Calculated properties

Q: What does r²SCAN+rVV10 give for the reaction O-H* + Si2Cl6 + NMe3 → O-Si(SiCl3)Cl2* + NMe3·HCl (first ligand exchange; SiCl3 = trichlorosilyl) on α-cristobalite SiO2(101) with 4.9 single silanols per nm² (1.63 nm² cell) (remark: other bonds change too)?
A: The zero-point correction to the reaction energy (from the separated reactants to the separated products) is -0.02 eV.

Q: What does CCSD(T)//ωB97X-D3(BJ) give for the gas-phase protolysis SiHCl2N(CH3)2 + HCl → SiCl3N(CH3)2 + H2?
A: The reaction enthalpy at 298 K is -79.1 kJ/mol.